DFT results

crystal  space group  system  theory  remark  result  expt.
VAsO4  P213  -  evGW0 from r2SCAN  -  least direct gap by evGW0 5.57 eV  -
Ba4Mn8O27Sr5Ti  R3m  -  r²SCAN  -  density 5.45 g/cm³; energy above competing phases 34 meV/atom; cohesive energy 5.45 eV/atom  -
Bi2C2HfSc2  R-3m  -  r2SCAN+rVV10  -  volume 20 Å³ per atom  -
BiNb3O9  P21/m  -  r²SCAN  -  density 6.27 g/cm³; energy above competing phases 13 meV/atom; cohesive energy 6.23 eV/atom  -
Hf2MnS6Sr  C2/m  -  r²SCAN  -  formation energy -1.8 eV per atom  -
Ga2S3  P-3m1  without spin polarization  r2SCAN+rVV10  -  density 3.86 g/cm³; cohesive energy 3.81 eV/atom  Ga2S3 (Cc): density 3.6 g/cm³, cohesive energy 3.92 eV per atom (heats of formation)
Sr2AlO3F  P4/nmm  (001) surface  r2SCAN+rVV10  -  semilocal ionisation energy 3.51 eV; semilocal electron affinity -0.52 eV  -
O7V2Zn2  P-1  without spin polarization  r2SCAN+rVV10  -  density 4.28 g/cm³; cohesive energy 5.22 eV/atom  -
TiNi3-type ThPd3  P63/mmc  -  r²SCAN  -  density 12.36 g/cm³; energy above competing phases -100 meV/atom; cohesive energy 5.51 eV/atom; states at Fermi level 0.22 per eV per atom  -
O14SnTa2Zr4  C2/c  -  r²SCAN  -  formation energy -3.3 eV per atom  -
GeLiNiSc  F-43m  (110)-oriented surface, without spin polarization  r2SCAN+rVV10  may be polar  surface energy 1.6 J/m²  -
GaHf5La3S10Se3  C2/m  -  r²SCAN  -  volume 24 Å³ per atom  -